Calculated properties

In3AlAs4 (P-43m), Y on In's site, an ordered alloy, with the pure elements as reservoirs; HSE06 (remark: a hybrid suits this metal reservoir poorly; not checked against measurements); ΔH_f (E_F = E_VBM + E_g/2) -1.18 eV; most stable charge state with the Fermi level at midgap 0.00 e; defect formation energy ΔH_D,q (q = 0, E_F = E_V) -1.18 eV
pre-reactive complex for the silylation reaction ScCl3 + SiH4 → Sc(SiH3)Cl2 + HCl in the gas phase, singlet; ωB97X-D3(BJ); S_rel (298 K, 1 bar, separated reactants as zero) -109.4 J/(mol K); length of the additional Sc-H bond between the two reactants 2.09 angstrom; bond order (Mayer) of the additional Sc···H bonding interaction between the reactants 0.23; overall charge on the first reactant's atoms by Hirshfeld (stockholder) partitioning -0.19 e
alpha-quartz SiO2, complex of nitrogen replacing oxygen and a missing oxygen atom, in the lowest form on its migration path; HSE06 (remark: a rival form or path lies close; not checked against measurements); minimum principal component of the elastic dipole tensor, charge state -1, Fermi level at the valence band maximum (positive for expansion) -6.0 eV; median eigenvalue of P_ij for q = -1 and E_F = E_v (positive = lattice expansion) -0.2 eV; most positive principal value of the elastic dipole tensor for charge state -1, Fermi level pinned at the VBM (positive for an expansive defect) 4.5 eV
dissociative electron attachment to gas-phase MnCl(CO)3 yielding Cl⁻ and Mn(CO)3; PBE0-D3(BJ)//ωB97X-D3(BJ) (remark: not checked against measurements; the double hybrid and the other functionals disagree); thermodynamic threshold (T = 0 K) 0.41 eV
amorphous HfO2 with 6.7 OH per nm², reaction [C4H4N]* + HfCp(NMe2)3 → NMe2* + [C4H4N]Hf(C5H5)(NMe2)2 (HfCp(NMe2)3 = (cyclopentadienyl)tris(dimethylamido)hafnium) at a full inhibitor layer of pyrrole (bound by pyrrole + OH* → C4H4N* + H2O; 3.3 per nm²), 1.19 nm² cell, gas at 10 Pa; transition-state theory on ωB97M-V//r2SCAN+rVV10 (remark: not checked against measurements; one patch of a glass that a learned potential made; with estimated vibrations); E_a,des of the gaseous product at 250 °C (Arrhenius) 1.23 eV; base-10 logarithm of the product desorption rate constant in s⁻¹ at 250 °C 9.3
Mo(110)-(2×1) with 0.5 ML of O in threefold hollow sites, Cl atom (in CH3AlCl; bonded to Al, and to Mo of the surface) of reacted AlMe2Cl (split into CH3AlCl (on Mo and O) and CH3 (on Mo)), coverage 0.89 per nm²; RPBE ΔSCF on r2SCAN+rVV10 geometries (remark: not checked against measurements; other products may be lower); core-level Cl 2p3/2 binding-energy shift (relative to Cl bonded to Al in gaseous AlMe2Cl, after adding the adsorbate-free surface's work function) -1.06 eV
low-density amorphous InGaZnO4 (5.24 g/cm³), H atom (of a hydroxyl; nearest O at 0.975 and 2.35 Å; its O has Zn at 1.97 Å (which has 4 O), In at 2.12 Å (4 O), In at 2.49 Å (6 O)) at interstitial H (charge +1; as a hydroxyl; nearest metals Zn at 2.4 Å, In at 2.6 Å, In at 2.9 Å, In at 3.1 Å and Ga at 3.2 Å); HSE06 on r2SCAN geometries (remark: such values missed their lab check, which had only other elements; a learned potential made the glass); ²H NMR quadrupolar coupling parameter C_Q 0.273 MHz; quadrupolar asymmetry 0.03
otherwise H-covered 4H-SiC(000-1) with bilayer steps, reaction Cl* + H* → HCl(g) (recombinative desorption) at two neighbouring atoms of a step's edge (Si-Cl and Si-H), 2.62 nm² cell; ωB97M-V//r2SCAN+rVV10 (remark: r2SCAN+rVV10 missed its lab check on barriers; a spin crossing wasn't calculated; no saddle was found); activation energy E_a 4.63 eV
unsupported (10-10) slab of corundum-type α-Al2O3 (space group R-3c) containing 12 cation layers, indexed on a 4.8 × 4.8 × 13.0 Å cell, at +2% biaxial strain, bare; r2SCAN+rVV10 (remark: not checked against measurements); mean bond distance from surface O to its 2 nearest-neighbor cations 1.74 angstrom; mean Bader charge of 2-coordinate oxygen at the surface -1.62 e; mean bond distance from surface O to its 3 nearest-neighbor cations 1.87 angstrom; mean Bader charge of 3-coordinate oxygen at the surface -1.64 e; mean bond distance from surface O to its 4 nearest-neighbor cations 1.91 angstrom; mean Bader charge of 4-coordinate oxygen at the surface -1.69 e
carbon-doped InP (F-43m) with a dopant concentration of 7.3×10²⁰ atoms/cm³ (3.7% of the phosphorus replaced), periodic array of neutral dopants, at the undoped r2SCAN+rVV10 lattice, no spin-orbit coupling; LAK on r2SCAN geometries (remark: the same calculation in HSE06 missed its lab check); absorption-edge blueshift 0.161 eV; m*_opt (holes) 0.570 mₑ; bare free-carrier plasmon energy 1.33 eV
bare Cu(111) slab, HfCl4 adsorbed on a full inhibitor layer of 2,2,6,6-tetramethyl-3,5-heptanedione (enol) (bound by Hthd → C11H19O2* + ½ H2; 1.3 per nm²), less one molecule per cell,, 1.48 nm² cell; rev-vdW-DF2//r2SCAN+rVV10 (remark: not checked against measurements); energy of molecular adsorption, with negative values meaning bound -1.04 eV
gaseous WEtF5, name: ethylpentafluorotungsten; binary-encounter-Bethe (BEB) theory on Hartree-Fock orbitals with an ωB97M-V threshold (remark: not checked against measurements; Hartree-Fock's electronic state may differ from DFT's); total electron impact ionisation cross-section at 12 eV 0.0713 Å²; total electron impact ionisation cross-section at 15 eV 0.357 Å²; total electron impact ionisation cross-section at 20 eV 1.71 Å²; total electron impact ionisation cross-section at 30 eV 5.74 Å²; total electron impact ionisation cross-section at 50 eV 10.1 Å²; total electron impact ionisation cross-section at 70 eV 11.9 Å²